r²SCAN gives orthorhombic ScNi5 [No. 65] a d_NN(Ni–Ni) of 2.42 Å and a closest Sc–Ni contact distance of 2.56 Å.